Relaxed structures from a DFT study of S on As's site at the Ga core of the Frank partial of vacancy type in GaAs (F-43m)

They can include metastable forms and reference structures, such as a clean host or a free molecule. Learned potentials proposed many of the starting structures, and made any amorphous part.

The defect in the dipole's cell (As307Ga308S, charge -1), relaxed in r2SCAN:
616
Lattice="21.3215 -21.2769 -1.8854 20.0624 21.2769 1.9412 0 0 16.0337" pbc="T T T"
As 23.975 -11.871 0.049
Ga 26.295 -11.033 0.029
As 26.292 -8.57 0.032
Ga 21.694 -7.76 0.049
Ga 28.534 -7.582 0.022
As 33.08 -7.449 0.035
Ga 7.864 -6.642 0.043
As 21.689 -5.316 0.048
As 28.506 -5.158 0.038
Ga 23.983 -4.546 0.026
As 7.91 -4.174 0.033
As 35.299 -3.73 0.048
Ga 10.273 -3.618 -0.036
Ga 3.358 -2.961 0.029
As 24.047 -2.115 0.036
Ga 26.319 -1.286 0.019
As 3.501 -0.475 0.042
As 37.727 -0.351 0.048
As 19.114 -18.339 0.09
Ga 21.5 -17.578 0.092
As 21.589 -15.115 0.071
Ga 23.948 -14.337 0.06
Ga 16.947 -14.105 0.076
As 16.999 -11.64 0.069
Ga 19.346 -10.952 0.063
Ga 12.427 -10.409 0.076
As 19.372 -8.503 0.06
As 12.442 -7.956 0.087
Ga 14.808 -7.393 0.057
Ga 35.283 -6.257 0.053
As 14.838 -4.962 0.058
Ga 17.18 -4.328 0.065
Ga 30.582 -3.879 0.061
Ga 37.654 -2.847 0.055
As 17.221 -1.909 0.089
Ga 19.53 -1.172 0.069
Ga 12.683 -0.596 0.089
Ga 14.943 2.12 0.212
As 12.589 1.737 0.861
Ga 9.478 7.577 1.797
As 7.368 6.184 1.937
As 14.089 7.657 1.923
As 9.539 10.038 1.877
As 16.309 11.027 1.949
Ga 11.691 11.339 1.916
Ga 27.468 -14.29 2.033
As 27.481 -11.783 2.038
Ga 29.689 -10.613 2.015
As 29.766 -8.147 2.031
Ga 25.144 -7.772 2.039
Ga 31.901 -6.783 2.043
As 25.105 -5.318 2.041
Ga 27.35 -4.392 2.026
As 31.926 -4.267 2.039
As 4.503 -3.845 2.032
Ga 6.889 -3.175 2.043
Ga 34.089 -2.923 2.048
S 27.467 -2.027 2.025
Ga 22.958 -1.247 2.048
As 7.161 -0.669 2.032
As 34.105 -0.305 2.041
Ga 4.815 0.311 2.024
Ga 38.965 0.457 2.05
Ga 31.913 0.956 2.032
As 22.983 1.177 2.045
Ga 25.297 1.936 2.034
As 4.974 2.814 2.006
As 32.158 3.453 2.022
Ga 7.384 3.606 2.011
Ga 34.542 4.026 2.023
As 25.303 4.343 2.024
As 18.531 4.524 2.045
Ga 27.649 4.909 2.021
Ga 20.819 5.301 2.027
As 34.651 6.513 2.012
As 27.725 7.344 2.005
As 20.843 7.74 1.994
Ga 30.102 7.857 2.008
Ga 23.159 8.471 1.998
Ga 16.332 8.584 1.965
As 30.123 10.311 1.999
As 23.188 10.914 1.983
Ga 25.527 11.596 1.989
Ga 18.613 11.864 1.965
As 25.563 14.043 1.978
As 18.641 14.321 1.955
Ga 20.981 15.1 1.966
As 21.051 17.56 1.958
As 22.685 -18.407 2.1
Ga 17.947 -17.488 2.093
As 25.125 -15.149 2.066
As 18.067 -15.01 2.08
Ga 20.429 -14.277 2.076
As 20.481 -11.814 2.067
As 13.545 -11.34 2.069
Ga 22.818 -11.047 2.055
Ga 15.897 -10.719 2.072
As 22.834 -8.588 2.053
As 15.917 -8.269 2.072
As 8.956 -7.577 2.053
Ga 18.263 -7.624 2.066
Ga 11.304 -6.97 2.061
As 18.283 -5.188 2.069
As 11.318 -4.49 2.064
Ga 20.596 -4.456 2.059
Ga 13.724 -4.115 2.064
As 20.659 -2.019 2.061
As 13.688 -1.721 2.07
Ga 16.06 -1.072 2.079
As 16.245 1.319 2.09
Ga 18.511 2.095 2.061
Ga 13.981 5.261 2.128
As 11.56 4.755 2.522
As 12.736 1.497 3.381
As 10.851 6.89 3.674
Ga 12.898 8.281 3.909
As 12.898 10.715 3.925
As 15.156 14.253 3.944
As 17.514 17.6 3.948
As 19.977 20.875 3.947
Ga 26.284 -11.032 4.043
As 26.286 -8.566 4.046
As 12.444 -7.942 4.043
Ga 28.512 -7.549 4.014
As 33.086 -7.464 4.043
As 28.494 -5.134 4.022
Ga 30.582 -3.876 4.015
Ga 3.356 -2.964 4.029
Ga 26.327 -1.292 4.047
As 3.5 -0.48 4
Ga 1.167 0.395 3.995
Ga 35.382 0.524 4.043
As 26.417 1.096 4.023
Ga 21.852 2.017 4.05
Ga 15.028 2.118 4.025
As 8.555 2.611 4.043
As 35.626 3.054 4.033
Ga 3.756 3.648 3.992
As 28.737 4.094 4.045
As 21.911 4.45 4.037
Ga 31.125 4.469 4.035
Ga 24.221 5.179 4.043
Ga 17.423 5.346 4.048
As 31.21 6.928 4.015
Ga 33.573 7.477 4.018
As 24.272 7.61 4.002
As 17.435 7.78 3.99
Ga 26.611 8.263 3.988
Ga 19.731 8.583 4
As 26.642 10.698 3.986
As 19.748 11.032 3.977
Ga 29.014 11.243 3.998
Ga 15.135 11.773 3.953
Ga 22.075 11.789 3.984
As 22.121 14.245 3.974
Ga 24.473 14.96 3.983
Ga 17.473 15.13 3.957
Ga 19.881 18.398 3.956
As 19.115 -18.341 4.101
Ga 21.502 -17.582 4.104
As 21.588 -15.117 4.084
Ga 23.946 -14.341 4.073
Ga 16.951 -14.102 4.082
As 23.968 -11.873 4.062
As 17.003 -11.639 4.074
Ga 19.349 -10.95 4.072
Ga 12.434 -10.395 4.058
As 19.375 -8.501 4.069
Ga 21.697 -7.76 4.061
Ga 14.807 -7.372 4.082
Ga 7.86 -6.647 4.059
Ga 35.285 -6.259 4.058
As 21.693 -5.317 4.064
As 14.829 -4.936 4.091
Ga 23.988 -4.546 4.063
Ga 17.177 -4.325 4.075
As 7.899 -4.18 4.063
As 35.3 -3.732 4.051
Ga 37.654 -2.846 4.063
As 24.053 -2.116 4.055
As 17.223 -1.906 4.063
Ga 19.531 -1.165 4.054
Ga 12.69 -0.788 4.129
As 37.727 -0.35 4.053
Ga 8.239 0.107 4.147
As 30.573 0.517 4.066
As 19.552 1.264 4.09
As 15.161 4.511 4.09
Ga 10.265 -3.65 4.169
Ga 11.032 3.103 4.245
Ga 29.688 -1.685 4.392
As 10.34 -1.235 4.809
Ga 28.617 1.805 4.819
Ga 9.56 7.342 5.792
As 9.601 9.894 5.837
As 7.352 6.149 5.902
As 13.995 7.533 5.945
Ga 11.69 11.317 5.924
Ga 27.501 -14.309 6.048
As 27.492 -11.797 6.036
Ga 29.715 -10.647 5.954
As 29.766 -8.163 5.997
Ga 31.897 -6.787 6.037
As 31.912 -4.276 6.036
As 4.469 -3.859 6.041
As 27.727 -1.941 6.047
Ga 4.669 0.333 6.027
As 22.941 1.168 6.048
Ga 25.236 1.878 6.024
As 4.955 2.817 5.997
As 32.171 3.438 6.035
Ga 7.379 3.601 6.017
Ga 34.544 4.035 6.036
As 25.347 4.313 6.02
Ga 27.673 5.045 6.026
Ga 20.803 5.289 6.043
As 34.656 6.518 6.025
As 27.711 7.443 6.012
As 20.856 7.731 5.999
Ga 30.105 7.878 6.013
Ga 16.248 8.519 5.986
Ga 23.169 8.471 6.004
As 30.13 10.33 6.006
As 23.19 10.912 5.99
As 16.286 10.983 5.965
Ga 25.533 11.576 5.997
Ga 18.593 11.843 5.978
As 25.563 14.029 5.99
As 18.631 14.306 5.966
Ga 20.973 15.092 5.974
As 21.047 17.555 5.963
As 22.696 -18.406 6.113
Ga 17.946 -17.485 6.101
As 25.142 -15.149 6.076
As 18.067 -15.006 6.089
Ga 20.427 -14.274 6.085
As 20.482 -11.81 6.076
As 13.537 -11.316 6.076
Ga 22.818 -11.041 6.067
Ga 15.898 -10.729 6.078
As 22.842 -8.581 6.064
As 15.92 -8.286 6.075
Ga 25.15 -7.752 6.054
As 8.971 -7.583 6.062
Ga 18.262 -7.628 6.074
Ga 11.354 -7.095 6.075
As 25.152 -5.299 6.058
As 18.278 -5.194 6.077
As 11.403 -4.67 6.081
Ga 20.589 -4.462 6.069
Ga 27.416 -4.372 6.058
Ga 13.736 -4.011 6.098
Ga 6.835 -3.174 6.059
Ga 34.085 -2.944 6.05
As 20.628 -2.028 6.064
As 13.839 -1.568 6.137
Ga 22.929 -1.255 6.057
Ga 16.184 -1.031 6.085
As 6.918 -0.65 6.079
As 34.15 -0.325 6.05
Ga 38.973 0.455 6.061
Ga 31.978 0.916 6.063
As 16.046 1.371 6.13
Ga 18.378 2.11 6.079
As 18.503 4.535 6.072
Ga 13.888 5.084 6.078
As 12.101 3.445 6.384
As 10.366 -1.19 7.341
Ga 28.627 1.806 7.295
As 10.707 6.887 7.848
Ga 12.825 8.221 7.938
As 12.88 10.679 7.936
Ga 26.295 -11.032 8.046
Ga 28.542 -7.593 8.027
As 28.541 -5.185 8.042
Ga 30.596 -3.848 8.041
Ga 10.273 -3.617 7.981
Ga 3.358 -2.961 8.046
Ga 8.31 0.21 7.969
Ga 1.169 0.397 8.035
As 30.575 0.507 8.045
As 26.399 1.145 8.035
As 8.592 2.824 8.037
As 35.629 3.053 8.039
Ga 3.776 3.649 8.003
As 28.741 4.111 8.014
As 21.921 4.447 8.04
Ga 31.128 4.489 8.022
Ga 24.23 5.171 8.01
As 31.211 6.943 8.018
Ga 33.573 7.497 8.024
As 24.272 7.603 8.011
As 17.446 7.779 7.986
Ga 26.61 8.261 8.033
Ga 19.74 8.58 7.994
As 26.639 10.694 8.012
As 19.75 11.027 7.983
Ga 29.009 11.24 8.01
Ga 15.112 11.767 7.959
Ga 22.075 11.783 7.992
As 22.113 14.238 7.982
As 15.149 14.253 7.954
Ga 24.461 14.95 7.987
Ga 17.468 15.132 7.965
As 17.515 17.603 7.957
Ga 19.886 18.402 7.966
As 20.002 20.879 7.957
As 19.114 -18.339 8.107
Ga 21.5 -17.578 8.109
As 21.589 -15.114 8.088
Ga 23.948 -14.337 8.077
Ga 16.953 -14.097 8.093
As 23.975 -11.871 8.066
As 17.004 -11.633 8.086
Ga 19.35 -10.947 8.08
Ga 12.429 -10.405 8.093
As 26.296 -8.57 8.051
As 19.377 -8.498 8.078
As 12.442 -7.953 8.104
Ga 21.699 -7.754 8.069
Ga 14.809 -7.391 8.074
As 33.073 -7.446 8.051
Ga 7.864 -6.642 8.06
Ga 35.276 -6.253 8.069
As 21.703 -5.31 8.069
As 14.838 -4.961 8.076
Ga 23.999 -4.532 8.061
Ga 17.18 -4.326 8.083
As 7.91 -4.174 8.05
As 35.291 -3.726 8.065
Ga 37.648 -2.847 8.071
As 24.048 -2.1 8.054
As 17.224 -1.908 8.103
Ga 29.551 -1.682 8.137
Ga 19.534 -1.172 8.083
Ga 26.323 -1.238 8.071
Ga 12.684 -0.596 8.106
As 3.501 -0.476 8.059
As 37.725 -0.35 8.066
Ga 35.379 0.522 8.064
As 19.561 1.258 8.051
Ga 21.86 2.015 8.055
Ga 10.696 4.387 8.14
As 15.104 4.524 8.12
Ga 17.38 5.349 8.082
Ga 14.944 2.12 8.23
As 12.59 1.739 8.876
Ga 9.476 7.582 9.81
As 14.088 7.66 9.941
As 9.534 10.044 9.889
Ga 11.687 11.343 9.93
Ga 29.69 -10.611 10.032
As 29.763 -8.149 10.049
Ga 27.421 -4.375 10.044
As 4.502 -3.846 10.049
As 27.715 -1.942 10.049
As 7.16 -0.67 10.05
Ga 4.814 0.311 10.041
Ga 31.907 1.023 10.048
As 4.974 2.814 10.023
As 32.171 3.496 10.038
Ga 7.383 3.607 10.027
Ga 34.555 4.042 10.04
As 25.304 4.35 10.041
Ga 27.651 4.915 10.038
Ga 20.823 5.3 10.044
As 7.367 6.186 9.953
As 34.658 6.526 10.029
As 27.726 7.35 10.022
As 20.845 7.738 10.011
Ga 30.102 7.863 10.025
Ga 23.163 8.463 10.015
Ga 16.332 8.584 9.982
As 30.124 10.316 10.016
As 23.19 10.909 10
As 16.308 11.028 9.967
Ga 25.528 11.595 10.006
Ga 18.613 11.864 9.982
As 25.563 14.042 9.995
As 18.64 14.321 9.973
Ga 20.98 15.1 9.984
As 21.05 17.56 9.975
As 22.685 -18.407 10.116
Ga 17.948 -17.486 10.11
As 25.125 -15.149 10.083
As 18.069 -15.007 10.097
Ga 20.431 -14.275 10.094
Ga 27.468 -14.288 10.05
As 20.484 -11.81 10.084
As 27.481 -11.782 10.055
As 13.547 -11.336 10.087
Ga 22.822 -11.042 10.072
Ga 15.899 -10.716 10.089
As 22.844 -8.582 10.07
As 15.919 -8.267 10.089
Ga 25.153 -7.753 10.057
As 8.956 -7.577 10.07
Ga 18.265 -7.622 10.083
Ga 11.304 -6.969 10.078
Ga 31.894 -6.777 10.06
As 25.155 -5.299 10.059
As 18.285 -5.186 10.086
As 11.318 -4.489 10.081
Ga 20.599 -4.457 10.075
As 31.915 -4.272 10.055
Ga 13.724 -4.114 10.081
Ga 6.888 -3.175 10.06
Ga 34.067 -2.926 10.065
As 20.655 -2.02 10.078
As 13.69 -1.72 10.088
Ga 22.948 -1.244 10.064
Ga 16.063 -1.072 10.096
As 34.085 -0.292 10.057
Ga 38.964 0.457 10.067
As 22.982 1.181 10.062
As 16.247 1.319 10.107
Ga 25.296 1.945 10.052
Ga 18.515 2.093 10.078
As 18.534 4.523 10.062
Ga 13.981 5.264 10.146
As 11.558 4.76 10.541
As 12.737 1.498 11.396
As 10.847 6.896 11.69
Ga 12.896 8.286 11.926
As 12.892 10.72 11.942
Ga 28.519 -7.563 12.045
Ga 3.355 -2.964 12.045
Ga 29.554 -1.679 11.958
Ga 26.321 -1.255 12.036
As 3.5 -0.48 12.017
Ga 1.167 0.395 12.011
Ga 15.028 2.118 12.042
As 35.628 3.055 12.048
Ga 3.756 3.649 12.009
As 31.211 6.94 12.034
Ga 33.576 7.483 12.036
As 24.274 7.605 12.023
As 17.436 7.78 12.006
Ga 26.612 8.264 12.006
Ga 19.732 8.582 12.016
As 26.642 10.698 12.004
As 19.749 11.031 11.993
Ga 29.015 11.243 12.017
Ga 15.131 11.775 11.97
Ga 22.076 11.787 12
As 22.121 14.244 11.99
As 15.15 14.255 11.961
Ga 24.473 14.96 12
Ga 17.469 15.13 11.974
As 17.509 17.6 11.965
Ga 19.877 18.398 11.973
As 19.976 20.875 11.964
As 19.115 -18.341 12.118
Ga 21.502 -17.582 12.121
As 21.588 -15.117 12.101
Ga 23.946 -14.342 12.09
Ga 16.951 -14.102 12.098
As 23.968 -11.874 12.079
As 17.004 -11.639 12.091
Ga 26.283 -11.033 12.06
Ga 19.35 -10.949 12.088
Ga 12.434 -10.396 12.076
As 26.288 -8.569 12.062
As 19.377 -8.5 12.085
As 12.444 -7.943 12.06
Ga 21.7 -7.757 12.075
As 33.079 -7.459 12.062
Ga 14.807 -7.372 12.099
Ga 7.861 -6.647 12.076
Ga 35.279 -6.256 12.076
As 21.704 -5.314 12.076
As 28.525 -5.164 12.053
As 14.828 -4.936 12.108
Ga 24 -4.534 12.062
Ga 17.176 -4.325 12.09
As 7.9 -4.18 12.08
Ga 30.591 -3.849 12.064
As 35.291 -3.728 12.068
Ga 37.648 -2.846 12.081
As 24.042 -2.103 12.074
As 17.223 -1.906 12.082
Ga 19.533 -1.166 12.073
Ga 12.691 -0.786 12.147
As 37.724 -0.349 12.069
As 30.576 0.508 12.051
Ga 35.378 0.523 12.051
As 26.396 1.132 12.065
As 19.555 1.264 12.109
Ga 21.855 2.017 12.068
As 8.555 2.612 12.059
As 28.741 4.101 12.06
As 21.912 4.45 12.056
As 15.162 4.511 12.107
Ga 31.126 4.485 12.053
Ga 24.224 5.172 12.067
Ga 17.424 5.346 12.064
Ga 10.265 -3.65 12.187
Ga 8.239 0.107 12.163
Ga 11.031 3.104 12.261
As 10.34 -1.234 12.827
Ga 28.624 1.801 12.799
Ga 9.559 7.346 13.812
As 7.352 6.15 13.919
As 9.597 9.899 13.858
Ga 11.687 11.321 13.944
Ga 29.716 -10.647 13.983
As 29.766 -8.164 14.033
Ga 4.668 0.333 14.044
Ga 31.976 0.912 14.038
As 4.955 2.818 14.013
As 32.171 3.435 14.044
Ga 7.379 3.601 14.033
Ga 34.543 4.033 14.049
Ga 27.673 5.044 14.042
As 34.656 6.518 14.042
As 27.711 7.442 14.03
As 13.993 7.534 13.96
As 20.856 7.731 14.017
Ga 30.105 7.877 14.035
Ga 16.247 8.519 14.001
Ga 23.169 8.471 14.022
As 30.13 10.329 14.026
As 23.19 10.912 14.007
As 16.284 10.983 13.98
Ga 25.533 11.576 14.014
Ga 18.592 11.843 13.993
As 25.563 14.029 14.007
As 18.63 14.306 13.981
Ga 20.972 15.091 13.989
As 21.046 17.555 13.979
As 22.697 -18.406 14.129
Ga 17.944 -17.486 14.118
As 25.142 -15.149 14.092
As 18.065 -15.007 14.106
Ga 20.426 -14.275 14.102
Ga 27.502 -14.309 14.065
As 20.481 -11.811 14.093
As 27.493 -11.797 14.054
As 13.534 -11.321 14.093
Ga 22.818 -11.041 14.083
Ga 15.895 -10.733 14.095
As 22.841 -8.582 14.079
As 15.918 -8.289 14.091
Ga 25.149 -7.753 14.065
As 8.97 -7.583 14.08
Ga 18.261 -7.63 14.089
Ga 11.353 -7.096 14.092
Ga 31.896 -6.785 14.061
As 25.151 -5.3 14.065
As 18.277 -5.195 14.091
As 11.403 -4.67 14.098
Ga 20.588 -4.463 14.077
Ga 27.414 -4.372 14.052
As 31.909 -4.273 14.072
Ga 13.736 -4.011 14.115
As 4.469 -3.858 14.057
Ga 6.835 -3.174 14.075
Ga 34.084 -2.944 14.075
As 20.624 -2.029 14.087
As 27.724 -1.941 14.068
Ga 22.923 -1.256 14.071
Ga 16.184 -1.031 14.102
As 6.918 -0.65 14.095
As 34.149 -0.325 14.065
Ga 38.973 0.454 14.075
As 22.94 1.168 14.072
As 16.046 1.371 14.147
Ga 25.235 1.876 14.072
Ga 18.378 2.11 14.096
As 25.346 4.312 14.055
As 18.503 4.535 14.089
Ga 13.888 5.085 14.093
Ga 20.804 5.289 14.061
As 13.839 -1.568 14.155
As 12.103 3.445 14.399
Ga 28.616 1.806 15.275
As 10.366 -1.19 15.357
Ga 29.677 -1.691 15.732
As 10.708 6.885 15.867
Ga 8.309 0.21 15.985
As 30.569 0.514 16.034
Ga 3.776 3.649 16.02
As 28.735 4.1 16.029
Ga 31.125 4.47 16.039
Ga 24.226 5.177 16.034
As 31.209 6.929 16.037
Ga 33.569 7.49 16.041
As 24.27 7.608 16.032
As 17.445 7.78 16.001
Ga 12.825 8.22 15.955
Ga 19.738 8.58 16.01
As 12.88 10.678 15.953
As 26.639 10.694 16.03
As 19.749 11.028 15.998
Ga 29.009 11.24 16.029
Ga 15.112 11.767 15.975
Ga 22.074 11.785 16.007
As 22.112 14.239 15.997
As 15.149 14.252 15.968
Ga 24.461 14.951 16.004
Ga 17.468 15.132 15.981
As 17.515 17.603 15.972
Ga 19.886 18.402 15.982
As 20.002 20.879 15.973
Ga 1.169 0.397 16.051
Ga 35.383 0.522 16.072
As 26.416 1.101 16.076
As 19.558 1.258 16.07
Ga 21.856 2.015 16.074
As 8.591 2.823 16.053
As 35.626 3.051 16.055
As 21.919 4.448 16.06
As 15.104 4.523 16.135
Ga 17.379 5.349 16.098
Ga 26.61 8.26 16.051
Ga 10.697 4.384 16.156
